1. RuNbSi2 in P4/nmm, tetragonal: r²SCAN heat of formation -0.39 eV per atom
2. BaAgAl in P4/nmm: r2SCAN+SOC heat of formation -0.21 eV per atom
3. NbIn6SbTe4 in C2/m, monoclinic: HSE06 heat of formation -0.02 eV per atom
4. CSi9 in R3m, rhombohedral: PET-MAD-S 1.6 (machine-learned potential) heat of formation 0.19 eV per atom
5. Sn2PtS3Se3 in P3m1, trigonal: PET-OMat-S (machine-learned potential) (remark: doubtful: it includes the strain energy of another functional's geometry) heat of formation -0.34 eV per atom
6. SnAg4Ni in C2/m, monoclinic: BEEF-vdW heat of formation 0.08 eV per atom
7. PtIrW2 in P4/mmm, tetragonal: MS-B86bl heat of formation -0.28 eV per atom
8. Na2AgRbSeS in Imm2, orthorhombic: PBEsol heat of formation -0.64 eV per atom